Calculated properties

(20-25) rhombohedral elemental mercury surface by r2SCAN+rVV10 → electron work function 4.41 eV [lab value: Hg (solid, R-3m): work function 4.49 eV (83 to 234 K, photoelectric threshold)]